Calculated properties

According to r2SCAN, CoSnS in Pmn21, No. 31 has a lightness (L*) of 77, a colour parameter a* of -4, a b* of 5 and a metric chroma C*ab of 7.
At the r²SCAN+U level, Li2Tl3MoF9 in P-3m1 shows a theoretical direct gap Eg^dir of 1.91 eV and a theoretical band gap with SOC of 1.80 eV.
According to r²SCAN+rVV10, AgAuBr2 in C2/m, No. 12 has an average volume per atom of 27.0 Å³/atom.
At the r2SCAN level, Hf3Zr2Fe2 in C2/m, No. 12 shows an elastic stiffness constant C46 of 7.6 GPa.
At the r2SCAN level, Cu2PtGa in P4/mmm, No. 123 shows an average volume per atom of 13.1 Å³/atom.
According to r2SCAN, NiSbTe in P21/c, No. 14 has a worst-axis resistivity scaling figure of merit ρ0 × λ of 20.9 ×10⁻¹⁶ Ω m².
According to r2SCAN, ZrTiCo2 in P4/mmm, No. 123 has a NN Ti–Co separation of 2.61 Å and a NN Zr–Co separation of 2.77 Å.
According to r2SCAN, Zr6InSb2 in P-62m, No. 189 has a volume-normalized absorption cross section of a small nanosphere in water (400–700 nm) of 16 μm²/μm³ and a volume-normalized absorption cross section of a small nanosphere in water (700–1350 nm) of 3.9 μm²/μm³.
At the r2SCAN level, Y4RuPt3 in P4/mmm, No. 123 shows an elastic stiffness constant C11 of 196 GPa, an elastic stiffness constant C12 of 75.7 GPa, an elastic stiffness constant C13 of 91.2 GPa, an elastic stiffness constant C33 of 182 GPa, an elastic stiffness constant C44 of 42.1 GPa and an elastic stiffness constant C66 of 41.4 GPa.
According to r2SCAN, Sr3Pt7Si2 in R-3m has a DOS at the Fermi level (SOC included) of 0.35 per eV per atom.
According to r²SCAN with spin–orbit coupling, C22H18Cl2N2Pd in P-1, No. 2 has an energy separation of the spin-split valence bands of 0.00 meV, a valence-band spin-splitting coefficient α of 0.00 eV Å, a CB spin splitting of 0.00 meV and a linear spin-splitting coefficient of the conduction band of 0.00 eV Å.
At the HSE06 level, cupric chromate in Imma, No. 74 shows a theoretical direct gap Eg^dir of 3.16 eV.
At the r2SCAN level, RbHo2Cu3S5 in Cmcm, No. 63 shows an elastic stiffness constant C11 of 137 GPa, an elastic stiffness constant C12 of 47.1 GPa, an elastic stiffness constant C13 of 15.2 GPa, an elastic stiffness constant C22 of 107 GPa, an elastic stiffness constant C23 of 29.8 GPa and an elastic stiffness constant C33 of 117 GPa.
At the r²SCAN+rVV10 level, Ca5PbTe6 in C2/m, No. 12 shows a formation energy relative to the convex hull of 11 meV atom⁻¹, an energy of cohesion of 4.11 eV per atom, a mass density of 5.00 g/cm3 and a formation energy E_f calculated with spin–orbit coupling (SOC) of -1.651 eV per atom.
According to r2SCAN, V3PdN in Cmcm has a worst-axis resistivity scaling figure of merit ρ0 × λ of 36.1 ×10⁻¹⁶ Ω m².
At the r²SCAN+rVV10 level, AgCuIn2Se4 in I-42m, No. 121 shows a lightness (L*) of 57, a colour parameter a* of 3, a b* of 1 and a metric chroma C*ab of 3.
According to r2SCAN, KYGe2O6 in C2/c, No. 15 has an energy offset between the first and second valence bands of 0.00 eV.
At the r2SCAN level, Mg2Zn2Ga in Immm shows a bulk modulus K of 63 GPa.
At the r²SCAN+rVV10 level, RbAgPuS3 in Cmcm shows a formation energy relative to the convex hull of 0.0 meV atom⁻¹, an energy of cohesion of 4.24 eV per atom, a mass density of 5.79 g/cm3 and a formation energy E_f calculated with spin–orbit coupling (SOC) of -1.423 eV per atom.
According to r2SCAN, Ba4Pd3Zn in Pmm2, No. 25 has a NN Pd–Zn separation of 2.63 Å, a closest Pd–Pd contact distance of 2.92 Å, a NN Ba–Pd separation of 3.24 Å and a NN Ba–Zn separation of 3.33 Å.
According to r2SCAN, LiCdF3 in P6322, No. 182 has an electric field gradient Vzz at Li of 0.035 ×10²¹ V/m², an EFG asymmetry (Li) of 0.00, an unsigned quadrupole coupling constant (QCC) of Li of 0.033 MHz, a highest nuclear quadrupole resonance frequency of lithium of 0.017 MHz, an electric field gradient Vzz at Cd of 1.60 ×10²¹ V/m² and an EFG asymmetry (Cd) of 0.00.
According to r2SCAN, VNiIrGa in I-4m2, No. 119 has an absorptive part ε2 of the interband dielectric function averaged from 800 to 2500 nm of 37.
According to r2SCAN, YMgGa6 in P4/mmm, No. 123 has a theoretical band gap Eg of 0.00 eV.
At the r2SCAN level, Ti2AgC in P63/mmc, No. 194 (remark: metallic, and in good metals electrons carry most of the heat) shows a Pugh ratio (K/G) of 2.06, a longitudinal sound velocity of 5.86 km/s, a vt of 3.18 km/s, a vm of 3.55 km/s, a θD of 437 K and an amorphous limit of the lattice thermal conductivity of 1.2 W/(m K).
At the r2SCAN level, La3Ag2In4 in C2/m, No. 12 shows a worst-axis resistivity scaling figure of merit ρ0 × λ of 40.9 ×10⁻¹⁶ Ω m² and a transport spin polarization of 31 %.
At the r²SCAN+U level, Rb2CrPu3O12 in C2/m, No. 12 shows a formation energy relative to the convex hull of 212 meV atom⁻¹ and a mass density of 6.27 g/cm3.
At the r2SCAN level, SrV2O6 in C2/m shows a NN V–O separation of 1.66 Å and a NN Sr–O separation of 2.46 Å.
According to r2SCAN, HfMn4In in F-43m (remark: metallic, and in good metals electrons carry most of the heat) has a Pugh ratio (K/G) of 0.95, a longitudinal sound velocity of 4.13 km/s, a vt of 2.73 km/s, a vm of 2.99 km/s, a θD of 353 K and an amorphous limit of the lattice thermal conductivity of 0.84 W/(m K).
According to r2SCAN, NaLiTb2Se4 in Imma, No. 74 has an average volume per atom of 24.6 Å³/atom.
According to r2SCAN, K3CuGe4 in Pmmn, No. 59 has a K 3p orbital occupancy per atom of 6.0, a centroid of the occupied K 3p PDOS (E_VBM = 0) of -14.70 eV, a Cu 3d orbital occupancy per atom of 9.8, a centroid of the occupied Cu 3d PDOS (E_VBM = 0) of -2.38 eV, a Ge 4s orbital occupancy per atom of 1.6 and a centroid of the occupied Ge 4s PDOS (E_VBM = 0) of -7.13 eV.
According to r²SCAN+rVV10 shifted to the HSE06 gap, C16H11N5S2 in P-1, No. 2 has a principal refractive index at 589 nm (38° from b) of 1.67, a refractive index at 589 nm in a direction 48° from the a axis of 2.21 and a RI at 589 nm (17° from the c axis) of 2.50.
At the r2SCAN level, Sr3IrGe3 in Cmcm, No. 63 shows an Ir 5d orbital occupancy per atom of 8.3, a barycentre of the filled part of the Ir 5d band referenced to the Fermi energy of -2.33 eV, a Ge 4s orbital occupancy per atom of 1.6, a barycentre of the filled part of the Ge 4s band referenced to the Fermi energy of -8.34 eV, a Ge 4p orbital occupancy per atom of 3.4 and a barycentre of the filled part of the Ge 4p band referenced to the Fermi energy of -2.27 eV.